Computed values

- AlIn4AgSe8 in P-42m: r2SCAN meta-GGA (remark: signs depend on the cell's orientation) second-harmonic coefficient (d14) -39.1 pm/V
- Cu2Na2TeO6 in C2/m, T = 600 K: r2SCAN meta-GGA lattice thermal conductivity (a) 3.0 W/(m K), lattice thermal conductivity (b) 5.1 W/(m K), lattice thermal conductivity (c) 2.0 W/(m K)
- CuLuS2 in P3m1: r2SCAN + spin-orbit coupling undoped conductivity over relaxation time (900 K) 0.00069 ×10¹⁸ per Ω m s
- PrBS3 in Pna21, T = 600 K: r2SCAN meta-GGA lattice thermal conductivity within one 100 nm grain (a) 0.58 W/(m K), lattice thermal conductivity within one 100 nm grain (b) 0.65 W/(m K), lattice thermal conductivity within one 100 nm grain (c) 0.95 W/(m K)
- ScBaSe2F in P4/mmm, n-type conduction: r2SCAN + spin-orbit coupling Seebeck coefficient at 900 K (doping 1e+18 per cm³) -576 μV/K, Seebeck coefficient at 900 K (doping 1e+19 per cm³) -379 μV/K, Seebeck coefficient at 900 K (doping 1e+20 per cm³) -195 μV/K, Seebeck coefficient at 900 K (doping 1e+21 per cm³) -67 μV/K
- Ca3GeSe4 in Pmm2, T = 300 K: r2SCAN+rVV10 cubic forces at classical thermal displacements percent of harmonic 21, four phonon percent of heat carrying phonons scattering 16, tunnelling percent of conductivity 11
- Ga2BaB2O7 in Cmcm: r2SCAN meta-GGA static permittivity 8.2
- Mo2TeSe3 in P-6m2: r2SCAN+rVV10 and r2SCAN strongest infrared line 242 cm-1, strongest infrared line's intensity 148 km/mol, total infrared intensity 293 km/mol, highest polar longitudinal frequency 349 cm-1